DFT results

When neutral antisite cadmium on the zinc sublattice (Cd<sub>Zn</sub>) (site 1 of 2) in rhombohedral Zn<sub>2</sub>CdMgTe<sub>4</sub> (R3m, #160) (32-site supercell) is calculated with HSE06, the calculated widest gap near the Fermi level is 1.869 eV and the calculated gap between filled and empty levels is 1.869 eV. We ran evGW@r²SCAN on a strontium-for-calcium substitution (Sr<sub>Ca</sub>) (8-fold site) in orthorhombic Ca<sub>3</sub>C<sub>3</sub>Cl<sub>2</sub> (Cmcm, #63) (1-in-12 replacement) and found that its calculated widest gap near the Fermi level is 3.065 eV and its calculated gap between filled and empty levels is 3.065 eV. We ran SOGGA11 on a S-on-Cl substitution (site 2 of 2) in Na₂CaPbCl₆ (R3) (sublattice concentration 1/18) and found that its calculated widest gap near the Fermi level is 4.257 eV and its calculated gap between filled and empty levels is 0.290 eV. When a neutral iron self-interstitial (Fe<sub>i</sub>) in orthorhombic FeSb<sub>4</sub> (C222<sub>1</sub>, #20) (30-site supercell) is calculated with DSH, the calculated widest gap near the Fermi level is 0.221 eV and the calculated gap between filled and empty levels is 0.000 eV.